First-principles data

1. gas-phase release of a singly charged hydrogen cation from CF3CHFCHF2⁺ to form CHF2CFCF3, parent molecule: 1,1,1,2,3,3-hexafluoropropane: ωB97M-V//ωB97X-D3(BJ) (remark: not checked against measurements) reaction energy for dissociation at 0 K 6.00 eV
2. dissociation of GaCl2(OH)⁺ into GaCl2⁺ and OH in the gas phase: ωB97M-V//ωB97X-D3(BJ) (remark: not checked against measurements) reaction energy for dissociation at 0 K 1.14 eV
3. gas-phase dissociation CdMe⁺ → Cd⁺ + CH3: ωB97M-V//ωB97X-D3(BJ) (remark: not checked against measurements) reaction energy for dissociation at 0 K 2.26 eV
4. the gas-phase dissociation Mo(PMe3)2⁺ → Mo(PMe3)⁺ + PMe3: ωB97M-V//ωB97X-D3(BJ) (remark: not checked against measurements) reaction energy for dissociation at 0 K 1.92 eV
5. gas-phase dissociation TaCl2(OMe)⁺ → TaCl(OMe)⁺ + Cl: ωB97M-V//ωB97X-D3(BJ) (remark: not checked against measurements) reaction energy for dissociation at 0 K 5.03 eV
6. the gas-phase dissociation SF2Cl⁻ → SFCl + F⁻: ωB97M-V//ωB97X-D3(BJ) (remark: not checked against measurements) reaction energy for dissociation at 0 K 2.25 eV
7. gas-phase release of a singly charged fluorine cation from PFCl2⁺ to form PCl2: ωB97M-V//ωB97X-D3(BJ) (remark: not checked against measurements) reaction energy for dissociation at 0 K 12.31 eV
8. gas-phase dissociation GeMeEt⁻ → GeMe⁻ + C2H5: ωB97M-V//ωB97X-D3(BJ) (remark: not checked against measurements) reaction energy for dissociation at 0 K 2.35 eV